Simulation summary

* first intermediate in the aqueous cleavage of the Ge-Ge bond of GeH(GeH3)(OH)-GeH3 (a cluster model of germanium) by water (helped by NH3), 3 further explicit waters, etchant at 1 mol/L, associative path; at this point: adduct: ωB97M-V/SMD//B3LYP-D4 Wiberg bond index of the Ge–Ge bond to the leaving group 0.95, IAO atomic charge at the Ge centre 0.57 e, leaving Ge atom charge (IAO) 0.23 e
* second transition state in the aqueous cleavage of the Ge-Ge bond of Ge(OH)3-GeH3 (a cluster model of germanium) by HF2⁻ with NH4⁺, 3 further explicit waters, etchant at 1 mol/L, its parts already together, associative path; at this point: Ge-Ge breaks: ωB97M-V/SMD//B3LYP-D4 Wiberg bond index of the Ge–Ge bond to the leaving group 0.08, IAO atomic charge at the Ge centre 1.82 e, leaving Ge atom charge (IAO) -0.39 e